Crystal & Space group & Case & Functional & Remark & Result \\
\hline
CoTaTe$_{3}$ & P2$_{1}$/m, no. 11 & - & r2SCAN+rVV10 & - & vertical distance between the top and bottom atoms of a layer 4.38 Å; lattice strain on going from bulk to free-standing monolayer -0.4 %; d$_{interlayer}$ (bulk) 6.92 Å; shortest distance between atoms in adjacent layers 3.84 Å \\
Ga$_{3}$O$_{3}$(PO$_{4}$) & R3m, no. 160 & native Ga interstitial & r2SCAN with HSE06 band edges & further charges may be stable & ε(3+/+) − E$_{v}$ 3.75 eV; E$_{c}$ − ε(3+/+) 1.68 eV \\
CaWO4 & I41/a & Gd on Ca's site & r2SCAN with HSE06 band edges & further charges may be stable; 4f levels left out & ε(+/0) − E$_{v}$ 4.44 eV; E$_{c}$ − ε(+/0) 1.24 eV \\
Cd(NH$_{3}$)$_{2}$B$_{6}$O$_{10}$N$_{2}$H$_{6}$ & Fdd2, no. 43 & (110) facet, top layer H (out of NH$_{4}$B$_{2}$O$_{2}$), then a half-occupied layer of O, B, NH$_{3}$B$_{2}$O$_{2}$ (out of NH$_{4}$B$_{2}$O$_{2}$) and H$_{2}$O$_{2}$ & r2SCAN+rVV10 & - & outward relaxation of surface H atoms relative to the slab center 0.06 Å \\
MgBe2S3 & Cc & interstitial Be & r2SCAN with HSE06 band edges & - & ε(0/−) − E$_{v}$ 3.71 eV; E$_{c}$ − ε(0/−) 0.40 eV; ε(−/2−) − E$_{v}$ 4.09 eV; E$_{c}$ − ε(−/2−) 0.02 eV \\
La$_{4}$SiO$_{8}$ & Pnma, no. 62 & C incorporated on the O sublattice, direct coordinates 0.34 0.25 0.76, Wyckoff symbol 4c & HSE & further charges may be stable & ε(4+/3+) − E$_{v}$ 2.45 eV; E$_{c}$ − ε(4+/3+) 3.25 eV; ε(3+/2+) − E$_{v}$ 2.84 eV; E$_{c}$ − ε(3+/2+) 2.86 eV; ε(2+/−) − E$_{v}$ 2.89 eV; E$_{c}$ − ε(2+/−) 2.81 eV \\
BaZrGeO$_{5}$ & C2/c, no. 15 & (110) facet, top layer O, then Ba & r²SCAN & - & outward relaxation of surface O atoms relative to the slab center -0.36 Å \\
CdZn$_{3}$Te$_{4}$ & P$\bar{4}$3m, no. 215 & Nd incorporated on the Cd sublattice, at the defect's most favorable μ limit & r2SCAN+rVV10 with HSE06 band edges & - & formation energy E$_{f}$ of the defect with charge +1 for a Fermi level at the top of the valence band 0.82 eV; formation energy E$_{f}$ of the defect with charge -1 for a Fermi level at the top of the valence band 4.55 eV; formation energy E$_{f}$ of the defect with charge -2 for a Fermi level at the top of the valence band 7.37 eV \\